First-principles data

Sr3In11 [No. 71] by r²SCAN => DOS at EF 0.38 per eV per atom
MgZrIrPd [No. 216] by r²SCAN => imaginary part of the interband dielectric function at 0.5 eV 48, imaginary part of the interband dielectric function at 0.75 eV 46, imaginary part of the interband dielectric function at 1 eV 38, imaginary part of the interband dielectric function at 1.25 eV 28, imaginary part of the interband dielectric function at 1.5 eV 13, imaginary part of the interband dielectric function at 2 eV 9.1
CsTlMn2Cl6 [No. 15] by r2SCAN+U+rVV10 => electron DOS mass mde 3.0 mₑ, effective conduction band density of states (300 K) 1.3e+20 cm^-3, energy separation to the next conduction band of the same spin 0.03 eV, effective mass of holes 6.1 mₑ, hole DOS mass mdh 6.3 mₑ, effective density of states in the valence band at 300 K 4e+20 cm^-3
YRuH5 [Immm] by r²SCAN => mean Y Bader volume 13.9 Å3, mean Ru Bader volume 16.6 Å3, mean H Bader volume 6.0 Å3
K2PaWO6 [No. 225] by r²SCAN => total magnetic moment per atom 0.1 μB/atom
SrCa2Sc6O12 [No. 147] by r²SCAN => cell volume per atom 12 Å3/atom
VNi5Zn4 [P4/mmm] by r²SCAN => total magnetic moment per atom 0.0 μB/atom
Au5ZnIn [No. 63] by r²SCAN => Au–Zn nearest-neighbor distance 2.64 Å, Au–In nearest-neighbor distance 2.72 Å
MgAl2B28 [No. 8] by r²SCAN => formation energy -0.1 eV atom⁻¹
Ba4As [Fdd2] by r2SCAN+rVV10 => electric field gradient (EFG) Vzz at arsenic nuclei -2.08 ×10²¹ V/m², electric field gradient asymmetry η at the arsenic nucleus 0.04, magnitude of e²qQ/h at the As site 15.7 MHz, highest As NQR frequency 7.84 MHz
Tl2BaI4 [No. 65] by r2SCAN+rVV10 shifted to the HSE06 gap => refractive index na at 589 nm 2.23, refractive index along the b axis at 589 nm 2.27, c-axis refractive index at 589 nm 2.30
C11H9ClCuN9 [P21/m] by r2SCAN+rVV10 => hole effective mass along b 4.8 mₑ, hole effective mass at 25° from the a axis 43 mₑ